DFT results

| formula | space group | system | method | remark | result |
|---|---|---|---|---|---|
| TiSiO4 | P21/c | (001) surface, 9.5 Å film | HSE06 hybrid DFT | - | specific surface energy 1.13 J/m2 |
| Y2Mg4Ca3 | No. 164 | - | DFT (PBEsol) | - | calculated VBM–CBM gap 0.00 eV |
| TiZrThO6 (010) | No. 8 | 3.9 Å thick | r2SCAN meta-GGA | - | specific surface energy 0.93 J/m2 |
| RhSn2 | Fm-3m | Sb substituting for Sn, 1 in 16 | r²SCAN+SOC | - | DOS within ~0.4 eV of EF 0.336 states/eV per atom |
| Co5MoTi6 (010) | No. 65 | 12.5 Å thick | r²SCAN+rVV10 | - | DOS within ~0.2 eV of EF 0.692 states/eV per atom |
| Rb2TeCl2Br4 (101) | No. 87 | 18.3 Å thick | r2SCAN meta-GGA | - | EA 3.78 eV |
| VHfO4 (001) | No. 14 | 9.7 Å thick | DFT (PBEsol) | - | magnetization M 0.17 μB/atom |
| Zn2CdSTe2 | No. 156 | neutral Te on the S site (Te_{S}), 24 atoms/cell | HSE06 hybrid DFT | - | calculated max. energy gap near EF 1.805 eV; calculated occupied-unoccupied gap 1.805 eV |
| ordered MgSe0.5Te0.5 (11-20) | No. 166 | 10.0 Å thick | r2SCAN meta-GGA | - | ionization potential (IP) 4.90 eV |
| Mn2CaNP (100) | No. 63 | 7.1 Å thick | r2SCAN meta-GGA | - | DOS within ~0.2 eV of EF 0.438 states/eV per atom; maximum local spin moment 3.001 μ_B |
| TaHf2C2N (11-20) | No. 156 | 6.4 Å thick | optB88-vdW | - | DOS within ~0.2 eV of EF 0.444 states/eV per atom |
| PdBaO3 | No. 12 | - | SCAN+rVV10 | doubtful: it includes the strain energy of another functional's geometry | formation energy per atom -1.80 eV/atom |
| Co3WTi4 | No. 123 | Hf on the Ti site (Hf_{Ti}) (next to 4 Co, 6 Ti and 4 W), 1 out of 16 | r2SCAN meta-GGA | - | substitutional energy 0.44 eV |
| PbSnS2 | P-1 | Au substituting for Sn, 1 in 8 | r²SCAN+SOC | doubtful: the cells may differ in a second way, such as a distortion that only some of them made, so their differences needn't come from the stated change | substitutional energy 0.68 eV |
| Ca2TiRh4As3 | P-4m2 | Pb substituting for As (4-fold site), 1 in 9 | r²SCAN+rVV10 | - | DOS within ~0.4 eV of EF 0.600 states/eV per atom |
| PdIrGe (100) | No. 129 | 9.6 Å thick | DFT (PBEsol) | - | work function 5.02 eV |
| AlAuLa | No. 44 | - | DFT (PBEsol) | - | lowest zone-center optical phonon frequency (negative if imaginary) 51.32 cm⁻¹ |
| SnInLa14 | No. 123 | neutral missing La atom (v_{La}) (site 5 of 5), 32-atom host supercell, chemical potentials taken from the elemental phases | HSE06 hybrid DFT | doubtful: it includes the strain energy of another functional's geometry | defect formation energy 1.17 eV |
| orthorhombic magnesium silicon nitride | - | Mn on the Si site (Mn_{Si}), 1 out of 8 | r²SCAN+rVV10 | - | net spin magnetic moment per cell 3 μ_B; maximum local spin moment 2.701 μ_B |
| SrGeOSe2 | No. 19 | - | BEEF-vdW | - | directionally averaged hole effective mass (harmonic mean) 0.843 mₑ |
| SnPt2Y2 | No. 127 | - | HISS+SOC | - | calculated VBM–CBM gap 0.00 eV |
| La2Pd6Al | - | (10-10) film, about 10 Å thick (on the ordered crystal's own axes) | PBEsol+SOC | - | DOS within ~0.2 eV of EF 0.436 states/eV per atom |
| Al2Cr3WC2 (11-20) | No. 156 | 4.3 Å thick | DFT (PBEsol) | - | magnetization M 0.29 μB/atom |
| NiCeSi4 | No. 63 | - | PET-OMat-S (machine-learned potential) | - | G_Hill 45.35 GPa; Young's modulus (Voigt–Reuss–Hill average) 119.2 GPa; highest zone-center phonon frequency of the computed cell 399.0 cm⁻¹; Hill-averaged Poisson ratio 0.314; vL (polycrystal) 5.619 km/s; transverse acoustic velocity vT in polycrystalline form 2.926 km/s |
| ZnHgBeTe3 (010) | No. 44 | 4.3 Å thick | r2SCAN meta-GGA | - | EA 3.34 eV |
| AlCr | - | (110)-oriented film, roughly 11 Å in thickness, outermost Al sites occupied by Ga | PBEsol+DMFT | - | largest paramagnetic-state d-shell local moment at long times 3.145 μ_B; maximum instantaneous local moment of a d shell 3.496 μ_B |
| UFe2CSi | Cmcm | (100) surface, 3.7 Å film | r2SCAN meta-GGA | doubtful: it includes the strain energy of another functional's geometry | specific surface energy 2.50 J/m2 |
| V2CS2 | No. 164 | - | rVV10 | - | DOS within ~0.4 eV of EF 0.396 states/eV per atom |
| W13Ta3 | No. 38 | Nb on the Ta site (Nb_{Ta}) (next to 2 Ta and 6 W), 1 out of 6 | HSE06 hybrid DFT | - | DOS within ~0.4 eV of EF 0.307 states/eV per atom |
| Bi2SnAu (100) | No. 59 | 3.9 Å thick | r²SCAN+SOC | doubtful | DOS within ~0.2 eV of EF 0.468 states/eV per atom |
| LaNi6Ge4 | P-6m2 | - | optB88-vdW | - | DOS within ~0.4 eV of EF 0.597 states/eV per atom |
| ordered AlAs0.875Sb0.125 | No. 8 | neutral interstitial O (O_{i}), 48-atom host supercell, chemical potentials taken from the elemental phases | MACE-MPA-0 (machine-learned potential) | - | defect formation energy -2.01 eV |